Computed values

Calculations on an In dopant on a Pb site (InPb) (site 2 of 2) in Pb$_{2}$SnTiO$_{6}$ (space group R3m, #160) (1 out of 6) with PBE0 (remark: doubtful: the moment doesn't fit the electron count, so bands are partly filled on this k-mesh) yield a computed maximum gap around the Fermi energy of 0.772 eV, a computed HOMO-LUMO gap of 0.000 eV, a M$_{tot}$ per cell of 0.778 μB and a maximum atom-resolved spin moment of 0.379 μB. With r2SCAN meta-GGA, we obtain for the neutral Si vacancy (VSi) in SnGeSi$_{2}$O$_{8}$ (space group Cmmm, #65) (supercell size: 24 atoms) a computed maximum gap around the Fermi energy of 2.704 eV and a computed HOMO-LUMO gap of 0.000 eV. With HSE06 hybrid DFT, we obtain for HfZr$_{2}$TiO$_{8}$ (space group I$\bar{4}$2m, #121) a computed maximum gap around the Fermi energy of 5.109 eV and a computed HOMO-LUMO gap of 5.109 eV. With vdW-DF-C09, we obtain for Sn$_{3}$S$_{2}$Se$_{4}$ (space group P$\bar{3}$m1, #164) a computed maximum gap around the Fermi energy of 0.555 eV and a computed HOMO-LUMO gap of 0.555 eV.